Simulation summary

trigonal Pt<sub>4</sub>SSe<sub>5</sub>Te<sub>2</sub> (space group P3m1), I-for-Te substitution (site 1 of 2), 1 of 6 replaced
functional: r²SCAN+D3(BJ)
density of states within about 0.4 eV of the Fermi energy: 0.302 states/eV per atom